La3Cu2Sn4 (C2/m), at the lattice parameters of La3Au2Sn4 / DFT-PBEsol / density of states N(E) averaged over approximately EF ± 0.2 eV: 0.423 states/eV per atom / Hill shear modulus: 34.42 GPa / modulus of elasticity (Hill average): 84.96 GPa / Poisson's ratio (Voigt–Reuss–Hill average): 0.234 / polycrystalline longitudinal sound velocity: 3.770 km/s / isotropic aggregate VS: 2.221 km/s
Fe5Al (C2/m), FM ordering / DFT-r2SCAN / density of states N(E) averaged over approximately EF ± 0.2 eV: 0.669 states/eV per atom / spin polarization near EF: -46.10 % / maximum spin magnetic moment on a single atom: 2.687 μ_B
GdMn2Si2 (I4/mmm), +1.6% biaxial (001) strain at constant perpendicular cell length / PBEsol+SOC / density of states N(E) averaged over approximately EF ± 0.2 eV: 0.574 states/eV per atom / maximum spin magnetic moment on a single atom: 6.724 μ_B / maximum absolute m_orb over all atomic sites: 0.030 μ_B
Pb (I4/mmm) / HSE12s / density of states N(E) averaged over approximately EF ± 0.2 eV: 0.478 states/eV per atom / average Fermi velocity: 15.96 10⁵ m/s
MoP2 (Cmc21), biaxial ε∥ = +0.8%, (001) plane / AM05 / density of states N(E) averaged over approximately EF ± 0.2 eV: 0.180 states/eV per atom
U3RuRh2Sn3 (P-6), biaxial ε∥ = +0.5%, (0001) plane / PBEsol+SOC / density of states N(E) averaged over approximately EF ± 0.2 eV: 1.687 states/eV per atom / maximum spin magnetic moment on a single atom: 1.559 μ_B / maximum absolute m_orb over all atomic sites: 2.232 μ_B
TiFeSn (P63/mmc) / SCAN+rVV10 / density of states N(E) averaged over approximately EF ± 0.2 eV: 0.760 states/eV per atom
TiAsTe4 (P2/m) / BEEF-vdW (remark: doubtful: the k-mesh, or the interpolation on it, may be too coarse) / density of states N(E) averaged over approximately EF ± 0.2 eV: 0.559 states/eV per atom
LaBi2 (Cmmm) / DFT-PBEsol / density of states N(E) averaged over approximately EF ± 0.2 eV: 0.525 states/eV per atom
SrCa3Ag4 (P3m1), on the lattice of SrCa3Cu4 / HISS / density of states N(E) averaged over approximately EF ± 0.2 eV: 0.516 states/eV per atom
β-WP2 / PBEsol+SOC / density of states N(E) averaged over approximately EF ± 0.2 eV: 0.186 states/eV per atom
Sn2MnReO6 (Fm-3m) / DFT (LDA) (remark: doubtful) / density of states N(E) averaged over approximately EF ± 0.2 eV: 0.414 states/eV per atom / spin polarization near EF: 1.27 % / maximum spin magnetic moment on a single atom: 2.762 μ_B
L12 Ni3Fe (Pm-3m) / DFT-r2SCAN / density of states N(E) averaged over approximately EF ± 0.2 eV: 0.583 states/eV per atom / average Fermi velocity: 3.936 10⁵ m/s / spin polarization near EF: -57.46 % / maximum spin magnetic moment on a single atom: 3.187 μ_B [measured: ordered moment 3 μB (for Fe, ordered alloy, approximate value, neutron scattering)]
Fe2AlSi (P4/mmm) / DFT-PBEsol / density of states N(E) averaged over approximately EF ± 0.2 eV: 0.888 states/eV per atom / average Fermi velocity: 2.775 10⁵ m/s / Hill shear modulus: 136.4 GPa / modulus of elasticity (Hill average): 340.7 GPa / stiffness matrix element C11: 377.9 GPa / stiffness matrix element C12: 157.5 GPa
Sc2Ru3Co (R-3m), +2% [0001] uniaxial strain / WC / density of states N(E) averaged over approximately EF ± 0.2 eV: 0.921 states/eV per atom / spin polarization near EF: -22.94 % / maximum spin magnetic moment on a single atom: 0.492 μ_B
TaRh (Pmma) / DFT (LDA) / density of states N(E) averaged over approximately EF ± 0.2 eV: 0.932 states/eV per atom / average Fermi velocity: 4.233 10⁵ m/s